| formula | system | method | time of maximum E_pot [fs] | recoil atom displacement at peak potential energy [Å] | d_min(As–As) reached in the cell [Å] | shortest As-Ga interatomic distance in the supercell during the trajectory [Å] | shortest As-In interatomic distance in the supercell during the trajectory [Å] | d_min(Ga–Ga) reached in the cell [Å] |
|---|---|---|---|---|---|---|---|---|
| As2 Ga1 In1 | As recoil, CuAu-ordered zinc blende structure, bonded to 2 Ga and 2 In, 144-atom cell at 0 K, kicked along [1 -0.15 -0.7], 42° from pointing at a bonded neighbour, on a line that passes 1.1 Å from the As atom 4.2 Å ahead, one trajectory after a recoil of 15.7 eV | r²SCAN molecular dynamics | 252.9 | 4.93 | 2.00 | 2.19 | 2.04 | 3.43 |